LAK on r2SCAN geometries run on amorphous In-Ga-O with In:Ga = 1:1, Ga atom (bonded to 5 O; 3.68 Å from the defect) at interstitial H (charge -1; as a hydroxyl; nearest metals Ga at 2.5 Å, In at 2.6 Å, Ga at 2.8 Å, In at 3.2 Å and In at 3.3 Å) (remark: such values missed their lab check; a learned potential made the glass; metals trap two of the electrons, and in HSE06 such forms are almost never as stable as charge +1) finished: ⁷¹Ga NMR quadrupolar coupling parameter C_Q = 16.8 MHz
r2SCAN on r2SCAN+rVV10 geometries run on clean amorphous Al₂O₃, surface Al atom (bonded to H and 3 O; level with the adsorbate-free surface's top heavy atom) beside reacted SiH4 (split into SiH3 (on O) and H (on Al)), at a coverage of 0.90/nm² (remark: one small patch, and a learned potential made the glass; other products may be lower) finished: ground-state Bader charge of Al = 2.40 e, Al Bader charge (core-hole state, incl. hole charge) = 2.72 e
DFT-r2SCAN run on regular Si-Si bond with added H near the interface of nitrided SiO2 on Si(001), 1.2 angstroms inside the silicon from interface 1 (remark: one site in one model; a metastable level in HSE06; the defect moves or rebonds away from this site; the same calculation in HSE06 missed its lab check) finished: trap energy E_T − E_V for the +1/0 transition, referenced to the Si valence band = 0.58 eV, trap energy E_T − E_V for the 0/-1 transition, referenced to the Si valence band = 0.58 eV
harmonic transition-state theory on rev-vdW-DF2 run on cyclo[CCHCHCHCHCH]_ad → CHCHCHCHCHC_ad on the (111) surface of Ni (remark: this method missed its lab check on barriers) finished: log10(k_f/s⁻¹) at 200 °C = 6.3, log10(k_f/s⁻¹) at 300 °C = 7.5, log10(k_f/s⁻¹) at 400 °C = 8.3, log10 of the reverse rate constant in s⁻¹ at 300 °C = 8.5